Computed values

Q: What does PET-OMat-S (machine-learned potential) give for HCoS2 [Cmcm]?
A: The lowest zone-center optical phonon frequency (negative if imaginary) is -821.8 cm⁻¹.

Q: What does DFT-PBE give for bismuth antimonide (BiSb) [R3m]?
A: The lowest zone-center optical phonon frequency (negative if imaginary) is 93.73 cm⁻¹.

Q: What does SevenNet-0 (machine-learned potential) give for BiInCo4 [P-6m2]?
A: The lowest zone-center optical phonon frequency (negative if imaginary) is -48.95 cm⁻¹.

Q: What does PET-OMat-S (machine-learned potential) give for Al3GaIn2N6 [P3m1]?
A: The lowest zone-center optical phonon frequency (negative if imaginary) is 59.73 cm⁻¹.

Task: estimate the DFT (LDA) result for IrRuO4 [Cmmm].
Answer: lowest zone-center optical phonon frequency (negative if imaginary) 179.8 cm⁻¹

Task: estimate the SevenNet-0+D3(BJ) (machine-learned potential) result for PbSrF4 [P4/nmm].
Answer: lowest zone-center optical phonon frequency (negative if imaginary) -80.53 cm⁻¹

Q: What does DFT (r2SCAN) give for B2 PdMg (uniaxial strain ∥ [001]: +3%, transverse dimensions constant)?
A: The lowest zone-center optical phonon frequency (negative if imaginary) is 228.7 cm⁻¹.

Q: What does CHGNet 0.3.0 (machine-learned potential) give for FeSi-type ruthenium monosilicide [P213] ((001)-plane biaxial strain: +1.5%)?
A: The lowest zone-center optical phonon frequency (negative if imaginary) is 68.73 cm⁻¹.

Task: estimate the MACE-MPA-0 (machine-learned potential) result for ordered CdS0.5Se0.5 [P4/mmm].
Answer: lowest zone-center optical phonon frequency (negative if imaginary) 31.32 cm⁻¹

Task: estimate the MACE-MPA-0+D3(BJ) (machine-learned potential) result for Ca3SiSe [Imma] (-2% biaxial strain in the (001) plane).
Answer: lowest zone-center optical phonon frequency (negative if imaginary) -53.70 cm⁻¹

Task: estimate the rev-vdW-DF2 result for cobalt monoboride (CoB) [Cmcm].
Answer: lowest zone-center optical phonon frequency (negative if imaginary) 188.5 cm⁻¹

Task: estimate the PET-OMAD-S+D3(BJ) (machine-learned potential) result for ordered W0.5Mo0.5Se2 [P-6m2].
Answer: lowest zone-center optical phonon frequency (negative if imaginary) 31.69 cm⁻¹